Simulation summary

Q: What does rev-vdW-DF2//r2SCAN+rVV10 give for Si2H6 adsorbed on bare β-Si3N4(0001) (coverage 0.67 per nm², reacted: split into SiH2 (on N and Si), H (on Si) and SiH3 (on N and Si), 1 Si-H and 1 Si-Si bonds opened) (remark: not checked against measurements; the surface is metastable, as it has a lower form; other products may be lower)?
A: The adsorption energy with surface reaction, referenced to the gas-phase molecule (exothermic negative) is -6.41 eV.